Simulation summary

Q: What does r2SCAN+rVV10 give for Y5SiBi2 (Pnma)?
A: The cell volume per atom is 27.7 Å³/atom.

Task: estimate the r2SCAN meta-GGA result for V5Se2S2 (C2/m, #12).
Answer: cell volume per atom 16.8 Å³/atom

Task: estimate the r2SCAN meta-GGA result for Pd2Mg2Y (I4/mmm, #139).
Answer: cell volume per atom 20.1 Å³/atom

Task: estimate the r2SCAN+rVV10 result for Fe2NbS3 (P21/m).
Answer: cell volume per atom 18.3 Å³/atom